| Crystal | Symmetry | Theory | Electron effective mass [m0] |
|---|---|---|---|
| cubic Sc-Cu-Bi compound Sc$_{3}$Cu$_{3}$Bi$_{4}$ | I$\bar{4}$3d | r2SCAN meta-GGA | 0.49 |
| tetragonal magnesium mercury cadmium telluride MgHg$_{2}$CdTe$_{4}$ | I$\bar{4}$2m | r²SCAN+rVV10 | 0.08 |
| tetragonal manganese borohydride | I4$_{1}$/acd | r2SCAN meta-GGA | 2.90 |
| monoclinic BaEuSiS$_{4}$ | P2$_{1}$/m | r²SCAN+rVV10 | 0.86 |
| K2Mg3S4 | P2/c | r²SCAN+rVV10 | 0.32 |
| Rb2Li2TiSe4 | P42/mcm | r²SCAN+rVV10 | 2.30 |
| RbTbZnTe3 | Cmcm | r²SCAN+rVV10 | 0.51 |
| rhombohedral rubidium samarium oxide RbSmO$_{2}$ | R$\bar{3}$m | r2SCAN meta-GGA | 0.60 |
| cubic ordered RbBr$_{0.75}$Cl$_{0.25}$ | Pm$\bar{3}$m | r²SCAN+rVV10 | 0.40 |
| orthorhombic dysprosium chromite | Pnma | r²SCAN+U | 1.30 |
| orthorhombic ordered Hg$_{0.5}$Zn$_{0.5}$S | Pna2$_{1}$ | r2SCAN meta-GGA | 0.13 |
| cubic francium potassium terbium iodide Fr$_{2}$KTbI$_{6}$ | Fm$\bar{3}$m | r²SCAN+rVV10 | 1.30 |
| monoclinic Eu(BF$_{4}$)$_{2}$ | C2/m | r2SCAN meta-GGA | 0.99 |
| orthorhombic calcium europium fluoride CaEu$_{4}$F$_{10}$ | Immm | r2SCAN meta-GGA | 0.53 |
| tetragonal barium terbium niobium oxide Ba$_{2}$TbNbO$_{6}$ | I4/m | r2SCAN meta-GGA | 0.79 |
| tetragonal strontium lead telluride Sr$_{4}$PbTe$_{5}$ | I4/mmm | r²SCAN+rVV10 | 0.22 |